Calculated properties

## Ir2CuAl4 [R-3m], (10-11) surface, 10.8 Å film
DFT-PBEsol results
density of states within about 0.2 eV of the Fermi energy: 0.394 states/eV per atom

## Ag4CuIn intermetallic [P4/mmm], (110) face, slab thickness = 8.4 Å
optPBE-vdW results
remark: doubtful: it includes the strain energy of another functional's geometry
γ_surf: 0.81 J m⁻²

## Co6Ni3Cu intermetallic [Amm2]
HSEsol results
theoretical E_gap: 0.00 eV

## PdCuZnAl intermetallic [F-43m], (110) face, slab thickness = 8.4 Å
DFT-r2SCAN results
average distance from each atom to its closest neighbor: 2.540 angstrom
distance between the top and bottom atomic planes of the slab: 6.441 angstrom
smallest interatomic separation: 2.506 angstrom

## Y3CoTe (yttrium cobalt telluride) [P21/m], (110) face, slab thickness = 3.5 Å
DFT-PBEsol results
average distance from each atom to its closest neighbor: 2.561 angstrom
distance between the top and bottom atomic planes of the slab: 2.058 angstrom
smallest interatomic separation: 2.180 angstrom

## Pb2SiGeO6 [Fm-3m]
DFT-r2SCAN results
bulk modulus K: 209 GPa

## CuSn2 intermetallic [Pnma], (100) face, slab thickness = 10.7 Å
SG4 results
density of states within about 0.2 eV of the Fermi energy: 0.415 states/eV per atom

## CaSn2Te3 (calcium tin telluride) [Immm]
PET-OMat-S (machine-learned potential) results
Voigt–Reuss–Hill shear modulus: 21.37 GPa
Hill-averaged Young's modulus: 54.10 GPa
ν_VRH: 0.266
aggregate compressional wave velocity V_P: 3.488 km s⁻¹
v_t (polycrystal): 1.970 km s⁻¹
Debye temperature derived from elastic moduli: 203.0 K